Calculated properties

Nb-Mo-Co compound Nb2MoCo (space group P4/mmm, No. 123) by PBEsol → volume 15.1 Å³/atom